[r²SCAN+SOC] orthorhombic PdSi: mean density of states in a window of roughly ±0.4 eV centred on E_F = 0.265 states/eV per atom
[rev-vdW-DF2] InGaP2 (space group P3m1), (11-20) surface, 8.0 Å film: valence band maximum below the vacuum level = 5.58 eV
[BLYP] SnSi7GeC (space group Cm): mean density of states in a window of roughly ±0.4 eV centred on E_F = 0.090 states/eV per atom
[DFT-PBEsol] monoclinic La6P5S (space group No. 12), neutral P vacancy defect (site 2 of 3), vs. pure elements, 36 atoms/cell: ΔE_f = 3.40 eV